Calculated properties

Li5Co2Mn5O12 in C2 was studied in r2SCAN meta-GGA, where its net moment equals 1.1 μB/atom. Within PBE+U, CaFe2SiO6 in Cc is found to have a net moment of 0.0 μB/atom.